Simulation summary

r2SCANh predicts that orthorhombic AgIrO₃ in #51 has a heat of formation of -0.54 eV per atom.